{"compound": "dimer-reconstructed Si(100)-(2×1) surface with each dimer atom capped by one F", "system": "etch step (*Si)2(*SiF)CF + F(g) → (*Si)(*SiF)CF2 + *Si• (F• breaking the C-Si back bond, from the C side; C in place of the reacting Si atom), 1.18 nm^2 surface supercell", "method": "r2SCAN+rVV10", "length of the new C-F bond in the product [Å]": 1.40}